Q: What does transition-state theory on r2SCAN+rVV10 give for tricarbonyl(2,3-dimethylbutadiene)ruthenium adsorbed on TiN(111) surface with 1 ML of NH at the lattice positions of the next N layer (A = 0.93 nm², P = 10 Pa) (remark: not checked against measurements)?
A: The lg θeq for molecular adsorption at 250 °C, with no reactions considered is -8.5.

Task: estimate the transition-state theory on rev-vdW-DF2//r2SCAN+rVV10 result for bis(acetylacetonato)dicarbonylruthenium adsorbed on amorphous Al₂O₃ with 7.2 OH per 100 Å² of surface (A = 2.22 nm², P = 10 Pa) (remark: not checked against measurements; one patch of a glass that a learned potential made; the slab has a lower form).
Answer: lg θeq for molecular adsorption at 250 °C, with no reactions considered -5.3

Task: estimate the transition-state theory on HSE06-D3(BJ)//r2SCAN+rVV10 result for MoCl5 adsorbed on rutile SnO₂(110) bearing 4.7 on-top (terminal) OH and 4.7 bridging OH per square nanometre (A = 1.29 nm², P = 10 Pa) (remark: not checked against measurements; includes a surface proton's move; sensitive to the slab's thickness).
Answer: lg θeq for molecular adsorption at 250 °C, with no reactions considered 0.0

Q: What does transition-state theory on optB88-vdW//r2SCAN+rVV10 give for MoCl5 adsorbed on a full inhibitor layer of aniline (bound by aniline + OH* → C6H6N* + H2O; 4.9 per nm²), less one molecule per cell, on ZnO(0001) (wurtzite, hydroxylated, bridging OH 5.6/nm²) (A = 1.44 nm², P = 10 Pa) (remark: not checked against measurements; the adsorbed precursor is ionized, so this holds only at about one per cell; the polar slab has an unscreened field; with estimated vibrations)?
A: The lg θeq for molecular adsorption at 400 °C, with no reactions considered is -5.3.

Task: estimate the transition-state theory on r2SCAN+rVV10 result for tetrakis(dimethylamido)hafnium adsorbed on a full inhibitor layer of aniline (bound by aniline → C6H6N* + ½ H2; 3.3 per nm²), less one molecule per cell, on pristine Ru(101̄0) (A = 0.92 nm², P = 10 Pa) (remark: not checked against measurements; crowded by its periodic images; r2SCAN+rVV10's magnetism here may be an artefact; with estimated vibrations).
Answer: lg θeq for molecular adsorption at 250 °C, with no reactions considered -3.2

Task: estimate the transition-state theory on optB88-vdW//r2SCAN+rVV10 result for tricarbonyl(trimethylenemethane)ruthenium adsorbed on a full inhibitor layer of butylphosphonic acid (bound by BuPO3H2 → PC4H10O3* + ½ H2; 4.8 per nm²) on bare Pt(111) (1.67 nm² cell, gas at 10 Pa) (remark: not checked against measurements; with estimated vibrations).
Answer: lg θeq for molecular adsorption at 250 °C, with no reactions considered -10.0

Q: What does transition-state theory on ωB97M-V//r2SCAN+rVV10 give for bis(ethylcyclopentadienyl)ruthenium adsorbed on a full inhibitor layer of phenylphosphonic acid (bound by PhPO3H2 + OH* → PC6H6O3* + H2O; 3.4 per nm²), less one molecule per cell, on amorphous SiO₂ with 4.1 OH per 100 Å² of surface (A = 1.45 nm², P = 10 Pa) (remark: not checked against measurements; one patch of a glass that a learned potential made; the slab has a lower form; with estimated vibrations)?
A: The lg θeq for molecular adsorption at 250 °C, with no reactions considered is -6.7.

Q: What does transition-state theory on rev-vdW-DF2//r2SCAN+rVV10 give for Mo(CO)6 adsorbed on a full inhibitor layer of iodoethane (bound by EtI → C2H5* + I*; 2.6 per nm²), less one molecule per cell, on pristine Mo(110) (A = 1.54 nm², P = 10 Pa) (remark: not checked against measurements; it binds more strongly between the inhibitors; with estimated vibrations)?
A: The lg θeq for molecular adsorption at 250 °C, with no reactions considered is -10.3.

Q: What does transition-state theory on r2SCAN+rVV10 give for ZrCl4 adsorbed on a full inhibitor layer of aniline (bound by aniline → C6H6N* + ½ H2; 2.7 per nm²), less one molecule per cell, on pristine W(110) (A = 1.48 nm², P = 10 Pa) (remark: not checked against measurements; with estimated vibrations)?
A: The lg θeq for molecular adsorption at 250 °C, with no reactions considered is 0.0.

Q: What does transition-state theory on rev-vdW-DF2//r2SCAN+rVV10 give for tetrakis(dimethylamido)hafnium adsorbed on a full inhibitor layer of 1,2,4-triazole (bound by triazole + OH* → C2H2N3* + H2O; 4.2 per nm²), less one molecule per cell, on amorphous HfO2 with 6.7 OH per nm² (1.19 nm² cell, gas at 10 Pa) (remark: not checked against measurements; one patch of a glass that a learned potential made; with estimated vibrations)?
A: The lg θeq for molecular adsorption at 250 °C, with no reactions considered is -11.4.

Q: What does transition-state theory on r2SCAN+rVV10 give for MoO2Cl2 adsorbed on a full inhibitor layer of butylphosphonic acid (bound by BuPO3H2 + OH* → PC4H10O3* + H2O; 1.4 per nm²), less one molecule per cell, on amorphous WO3 with 4.1 OH per nm² (a model of tungsten's native oxide) (1.46 nm² cell, gas at 10 Pa) (remark: not checked against measurements; one patch of a glass that a learned potential made; with estimated vibrations)?
A: The lg θeq for molecular adsorption at 400 °C, with no reactions considered is -7.5.

Q: What does transition-state theory on r2SCAN+rVV10 give for MoO2Cl2 adsorbed on a full inhibitor layer of butylphosphonic acid (bound by BuPO3H2 → PC4H10O3* + ½ H2; 5.4 per nm²) on pristine Co(0001) (A = 1.47 nm², P = 10 Pa) (remark: not checked against measurements; with estimated vibrations)?
A: The lg θeq for molecular adsorption at 400 °C, with no reactions considered is -10.3.

Task: estimate the transition-state theory on rev-vdW-DF2//r2SCAN+rVV10 result for MoCl5 adsorbed on amorphous Si2N2O with 1.7 NH2, 3.4 OH and 3.4 NH per nm² (1.18 nm² cell, gas at 10 Pa) (remark: not checked against measurements; includes a surface proton's move; one patch of a glass that a learned potential made; the slab has a lower form).
Answer: lg θeq for molecular adsorption at 250 °C, with no reactions considered -3.3

Q: What does transition-state theory on r2SCAN+rVV10 give for HfCl4 adsorbed on a full inhibitor layer of butylsilane (bound by SiH3(nBu) → SiC4H11* + ½ H2; 6.1 per nm²), less one molecule per cell, on bare Cu(111) (1.48 nm² cell, gas at 10 Pa) (remark: not checked against measurements; with estimated vibrations)?
A: The lg θeq for molecular adsorption at 250 °C, with no reactions considered is -8.9.

Task: estimate the transition-state theory on r2SCAN+rVV10 result for tetrakis(dimethylamido)hafnium adsorbed on a full inhibitor layer of butanethiol (bound by BuSH + NH2* → C4H9S* + NH3; 3.4 per nm²) on silicon (100)-(2×1) surface in which every dimer carries one NH₂ group and one hydrogen atom (NH₂ always on the same side of the row) (A = 1.18 nm², P = 10 Pa) (remark: not checked against measurements; with estimated vibrations).
Answer: lg θeq for molecular adsorption at 250 °C, with no reactions considered -9.7

Task: estimate the transition-state theory on r2SCAN+rVV10 result for H2 adsorbed on non-crystalline Ta₂O₅ (OH coverage 4.7 nm⁻²) carrying the Ru(chd)(CO)₂* fragment of Ru(chd)(CO)₃ → Ru(chd)(CO)₂* + CO (A = 1.27 nm², P = 10 Pa) (remark: not checked against measurements; one patch of a glass that a learned potential made; the precursor's own reaction is doubtful; the slab has a lower form).
Answer: lg θeq for molecular adsorption at 250 °C, with no reactions considered -7.4

Q: What does transition-state theory on ωB97M-V//r2SCAN+rVV10 give for Mo(CO)6 adsorbed on a full inhibitor layer of octylphosphonic acid (bound by OctPO3H2 + NH2* → PC8H18O3* + NH3; 4.3 per nm²) on amorphous Si₃N₄ with surface densities of 4.3 NH₂ and 4.3 NH per nm² (A = 1.16 nm², P = 10 Pa) (remark: not checked against measurements; one patch of a glass that a learned potential made; the slab has a lower form; with estimated vibrations)?
A: The lg θeq for molecular adsorption at 250 °C, with no reactions considered is -8.2.

Q: What does transition-state theory on rev-vdW-DF2//r2SCAN+rVV10 give for bis(ethylcyclopentadienyl)ruthenium adsorbed on a full inhibitor layer of aniline (bound by aniline → C6H6N* + ½ H2; 3.0 per nm²) on pristine Rh(111) (A = 0.99 nm², P = 10 Pa) (remark: not checked against measurements; crowded by its periodic images; its electronic state is in doubt; r2SCAN+rVV10's magnetism here may be an artefact; with estimated vibrations)?
A: The lg θeq for molecular adsorption at 250 °C, with no reactions considered is -4.9.

Task: estimate the transition-state theory on optB88-vdW//r2SCAN+rVV10 result for Hf(NO3)4 adsorbed on wurtzite CoO(0001) with 5.7 bridging OH per nm² (a model of cobalt's native oxide) (1.40 nm² cell, gas at 10 Pa) (remark: not checked against measurements; includes a rearrangement of the surface; the adsorbed molecule has a nearly broken bond; this method nearly closes the oxide's gap).
Answer: lg θeq for molecular adsorption at 250 °C, with no reactions considered 0.0

Task: estimate the transition-state theory on r2SCAN+rVV10 result for MoF6 adsorbed on GaN(0001), with OH on three in four of the top Ga atoms and H2O on the rest (1.05 nm² cell, gas at 10 Pa) (remark: not checked against measurements; includes a surface proton's move; the polar slab has an unscreened field; the slab has a lower form).
Answer: lg θeq for molecular adsorption at 250 °C, with no reactions considered 0.0

Q: What does transition-state theory on rev-vdW-DF2//r2SCAN+rVV10 give for H2 adsorbed on amorphous MoO3 with 4.1 OH per nm² (a model of molybdenum's native oxide), carrying the product of O-H* + Ru(EtCp)(NC4H4) → O-Ru(EtCp)* + pyrrole (A = 1.46 nm², P = 10 Pa) (remark: not checked against measurements; one patch of a glass that a learned potential made; the precursor's own reaction is doubtful)?
A: The lg θeq for molecular adsorption at 250 °C, with no reactions considered is -7.3.

Q: What does transition-state theory on rev-vdW-DF2//r2SCAN+rVV10 give for H2 adsorbed on hydroxylated monoclinic ZrO2(-111), with 4.5 bridging OH per nm², carrying the product of O-H* + Mo(NtBu)2(NMe2)2 → O-Mo(NtBu)2(NMe2)* + HNMe2 (A = 1.33 nm², P = 10 Pa) (remark: not checked against measurements)?
A: The lg θeq for molecular adsorption at 250 °C, with no reactions considered is -7.8.

Q: What does transition-state theory on r2SCAN+rVV10 give for tetrakis(ethylmethylamido)hafnium adsorbed on pristine (110) surface of NiAl (A = 0.92 nm², P = 10 Pa) (remark: not checked against measurements; crowded by its periodic images)?
A: The lg θeq for molecular adsorption at 250 °C, with no reactions considered is -0.1.

Task: estimate the transition-state theory on optB88-vdW//r2SCAN+rVV10 result for H2 adsorbed on O-Ru(EtCp)*-modified a-TiO₂ (4.1 OH per square nanometre), the chemisorbed product of O-H* + Ru(EtCp)(NC4H4) → O-Ru(EtCp)* + pyrrole (A = 1.46 nm², P = 10 Pa) (remark: not checked against measurements; one patch of a glass that a learned potential made).
Answer: lg θeq for molecular adsorption at 250 °C, with no reactions considered -9.3